DFT results

crystal & space group & functional & distance to the next valence band [eV] \\
\hline
Sr2MoO5 & C2/m & r2SCAN meta-GGA & 0.35 \\
Ca$_4$HgCl$_8$ & #12 & r²SCAN+rVV10 & 2.31 \\
LaCuOS & P4/nmm & r2SCAN meta-GGA & 0.00 \\
Na$_2$TmSbS$_4$ & #10 & r2SCAN meta-GGA & 1.18 \\
CaZrSiO$_5$ & #15 & r2SCAN meta-GGA & 0.03 \\
Rb$_5$AsS$_4$Cl$_2$ & #38 & r²SCAN+rVV10 & 0.05 \\
Cd$_2$GeAs$_4$ & #62 & r2SCAN meta-GGA & 0.20 \\
MgNiO$_3$ & #148 & r²SCAN+U & 0.01 \\
α-CaZn$_2$(PO$_4$)$_2$ & - & r2SCAN meta-GGA & 0.07 \\
Bi$_6$MgO$_8$(SO$_4$)$_2$ & #5 & r2SCAN meta-GGA & 0.13 \\
NaClO4 & Pnma & r2SCAN meta-GGA & 0.00 \\
SrYCuSe$_3$ & #62 & r2SCAN meta-GGA & 0.00 \\
Cs2KSb & P63/mmc & r²SCAN+rVV10 & 0.00 \\
Rb$_3$PbMg$_2$F$_9$ & #164 & r2SCAN meta-GGA & 1.52 \\
rorisite (CaClF) & P4/nmm & r2SCAN meta-GGA & 0.00 \\
MgCdGe$_2$O$_6$ & #15 & r2SCAN meta-GGA & 0.18 \\
TlSr$_2$LaS$_4$ & #10 & r²SCAN+rVV10 & 1.20 \\
Rb$_2$LiCuH$_4$ & #70 & r2SCAN meta-GGA & 0.00 \\
RbLiTlF$_5$ & #15 & r2SCAN meta-GGA & 0.00 \\
KInGa2I4 & P2/m & r²SCAN+rVV10 & 1.46 \\
Na$_2$PmAcTe$_4$ & #10 & r²SCAN+rVV10 & 0.00 \\
C7H2NBr3 & P21/m & r²SCAN+rVV10 & 0.00 \\
Ba6Rh2AsBr3 & C2/m & r²SCAN+rVV10 & 0.26 \\
FrLiZnPo$_2$ & #119 & r²SCAN+rVV10 & 0.00 \\
CsAlPo$_2$ & #15 & r²SCAN+rVV10 & 0.17 \\
Ge(TeO$_3$)$_2$ & #14 & r2SCAN meta-GGA & 0.00 \\
BaCu$_2$F$_8$ & #5 & r2SCAN meta-GGA & 0.18 \\
C$_4$H$_{14}$Cl$_2$N$_2$O & #15 & r²SCAN+rVV10 & 0.00 \\
Na$_2$LiBiMg$_2$O$_6$ & #12 & r2SCAN meta-GGA & 0.03 \\
Y$_6$ZnGe$_2$S$_{14}$ & #143 & r2SCAN meta-GGA & 0.00 \\
Ca$_2$GeSiN$_4$ & #82 & r2SCAN meta-GGA & 0.00 \\
C$_{30}$H$_{26}$F$_8$N$_4$O$_2$ & #2 & r²SCAN+rVV10 & 0.00 \\